When a vacuum-separated Hf0.5Zr0.5O2 (111) slab containing 6 cation layers and constructed from the monoclinic structure (space group P21/c) (Hf and Zr in alternate planes, bare, doped with 2 Y for Hf and 1 O vacancy per 49 Å² cell, dopants in the outermost cation layer) is calculated with r2SCAN+rVV10 (remark: not checked against measurements), the mean effective coordination number of Y is 5.45, the mean bond length of Y is 2.283 Å, the mean Bader charge of Y is 2.25 e, the shortest distance from Y to Y is 3.63 Å, the shortest distance from Y to O vacancy is 1.94 Å and the mean change in the bond vectors far from the dopants is 0.01 Å. When an unsupported 6-cation-layer slab model of the rutile (P42/mnm) TiO2 (110) surface (2×1 cell, bare, doped with 2 Y for Ti and 1 O vacancy per 38 Å² cell, dopants in the outermost cation layer) is calculated with r2SCAN+rVV10 (remark: not checked against measurements; includes a lasting rearrangement of the host), the mean effective coordination number of Y is 6.25, the mean bond length of Y is 2.287 Å, the mean Bader charge of Y is 2.24 e, the shortest distance from Y to Y is 3.18 Å, the shortest distance from Y to O vacancy is 1.45 Å and the mean change in the bond vectors far from the dopants is 0.03 Å.